Calculated properties

Crystal  Space group  Case  Theory  Remark  Calculated band-gap energy [eV]  observed
TaNb$_2$Mo$_2$Rh intermetallic  I4mm, No. 107  at a pressure of 16 GPa  HSE06 hybrid DFT  -  0.00  -
CH$_4$ (methane)  C2/c, No. 15  at a pressure of 6 GPa  OFR2  -  8.30  -
W$_4$AlGe (tungsten aluminum germanide)  I422, No. 97  -  SCAN+rVV10  -  0.00  -
CsBeAs (cesium beryllium arsenide)  P-6m2, No. 187  -  HSE06 hybrid DFT  -  1.41  -
MnFe$_2$Si$_3$ (manganese iron silicide)  Cmmm, No. 65  same cell size and shape as MnFe$_2$Ge$_3$  MS1  -  0.00  -
Ag3PO4  P-3m1  +1% uniaxial strain along [11-20]  DD-PBE0  -  2.36  -
chalcopyrite silver gallium telluride  -  -  HSE06 hybrid DFT  -  1.19  band gap = 1.32 eV (chalcopyrite, 300 K)
SrCd2N2  P-3m1  -  HSEsol  -  0.50  -
TiV$_2$SiC$_4$  Pmm2, No. 25  -  M06-SX  -  0.00  -
B$_7$P$_4$Sb$_3$  R3m, No. 160  -  vdW-DF-cx  doubtful: the gap is so narrow that the bands may be crossed or inverted  0.10  -
Cd$_2$Hg$_2$ZnS$_5$ (cadmium mercury zinc sulfide)  R3m, No. 160  -  evGW@r2SCAN  -  1.18  -
FeGa$_2$Te$_4$ (iron gallium telluride)  P-42m, No. 111  uniaxially strained by -3.6% along [001]  HSE06 hybrid DFT  not the ground state  0.82  -